{"formula": "monoclinic hafnia", "sg": "P21/c, monoclinic", "case": "nearest-neighbor C_O–W_Hf pair", "xc": "r2SCAN", "remark": "the host may rearrange around C_O–W_Hf(+7); C_O–W_Hf(+7) may not be converged; C_O–W_Hf(+5) has rearranged away from the named sites; C_O–W_Hf can rearrange into a lower defect", "transition level above valence band (+7/+5) [eV]": 0.70}
{"formula": "tetragonal F7K3Zn2(100) surface", "sg": "I4/mmm, tetragonal", "case": "F7K3Zn2 termination above F7K3Zn2, from the bulk band edges", "xc": "HSE06", "electron affinity [eV]": 0.90}
{"formula": "monoclinic AsBePSi", "sg": "Cc, monoclinic", "case": "C_As, in the growth that favours it most", "xc": "r²SCAN with HSE06 band edges", "formation energy with Fermi level at valence band top (charge 0) [eV]": 2.52, "formation energy with Fermi level at valence band top (charge -1) [eV]": 2.57}
{"formula": "orthorhombic AgBiS4Zr(010) surface", "sg": "Imma, orthorhombic", "case": "half a layer of Bi termination above S", "xc": "r2SCAN", "surface energy [J/m²]": 0.36}
{"formula": "monoclinic scandium dioxide", "sg": "C2/m, monoclinic", "case": "V_O, site 4i at 0.4 0 0.55, in equilibrium with the phases into which the crystal would decompose", "xc": "r²SCAN with HSE06 band edges", "remark": "further charges may be stable", "formation energy with Fermi level in mid gap [eV]": 0.72}
{"formula": "olivine-type Ca2Se4Si", "case": "V_Ca, site 4c at 0.23 0.25 0.48", "xc": "r²SCAN+rVV10 with HSE06 band edges", "zero phonon line (electron capture at charge -1) [eV]": 1.96, "relaxation energy (electron capture at charge -1) [eV]": 0.47, "mean phonon energy (electron capture at charge -1) [meV]": 28, "lower bound on the Huang Rhys factor (electron capture at charge -1)": 16.6, "classical barrier to nonradiative capture (electron capture at charge -1) [eV]": 1.18, "emission peak if radiative (electron capture at charge -1) [eV]": 1.49}
{"formula": "monoclinic K2S2SeTh", "sg": "C2/m, monoclinic", "case": "Pr_Th", "xc": "r²SCAN+rVV10 with HSE06 band edges", "emission width at 300 K (electron capture at charge 0) [eV]": 0.51}
{"formula": "Ti0.233Ta0.767C", "sg": "Fm-3m", "case": "random alloy", "xc": "r2SCAN", "mixing energy [meV/atom]": -42.8, "interaction parameter [eV per shared site]": -0.478, "density [g/cm³]": 12.33, "volume above Vegard's law [%]": 0.3}
{"formula": "HgPbP14", "sg": "Pnma", "case": "C on P's site, site 4c at 0.09 0.25 0.39, in the growth that favours it most", "xc": "r²SCAN with HSE06 band edges", "remark": "further charges may be stable", "formation energy with Fermi level in mid gap [eV]": 1.71}
{"formula": "Ag2CdSnTe4", "sg": "I-42m", "case": "(001) surface, ending in half a plane of Ag over 2 Te, from the bulk band edges", "xc": "HSE06", "ionization potential [eV]": 5.09}
{"formula": "B2 RhY(100) surface", "case": "Rh termination above Y and, on the other side, Y termination above Rh", "xc": "r2SCAN", "mean surface energy [J/m²]": 2.00, "mean tensile surface stress averaged over directions [N/m]": -1.0}
{"formula": "rhombohedral Cr2K2O8Sr(01-15) surface", "sg": "R-3m, rhombohedral", "case": "O termination above 2 O, from the bulk band edges", "xc": "HSE06", "ionization potential [eV]": 7.93}
{"formula": "orthorhombic CaP2Pd5(103) surface", "sg": "Immm, orthorhombic", "case": "P termination above 2 Pd", "xc": "r2SCAN", "surface energy [J/m²]": 1.06}
{"formula": "CaAuAl", "sg": "Pnma", "case": "(101) surface, ending in CaAu over Ca", "xc": "r2SCAN", "work function [eV]": 2.75}
{"formula": "monoclinic AcBi3S6", "sg": "P21/m, monoclinic", "case": "V_S, site 2e at 0.1 0.25 0.93", "xc": "r²SCAN+rVV10 with HSE06 band edges", "remark": "further charges may be stable", "emission width at 300 K (electron capture at charge +1) [eV]": 0.38}
{"formula": "cubic BeSe4Zn3", "sg": "P-43m, cubic", "case": "V_Zn, in the growth that favours it most", "xc": "r²SCAN with HSE06 band edges", "remark": "further charges may be stable", "formation energy with Fermi level in mid gap [eV]": 0.61}